Simulation summary

Q: What does DFT (PBEsol) give for Hf8Fe3Ni [P422]?
A: The density of states within about 0.4 eV of the Fermi energy is 1.009 states/eV per atom, the VRH shear modulus G is 38.44 GPa, the Young's modulus (Voigt–Reuss–Hill average) is 105.9 GPa, the elastic stiffness c11 is 199.5 GPa, the elastic stiffness c12 is 166.8 GPa and the elastic stiffness c13 is 85.29 GPa.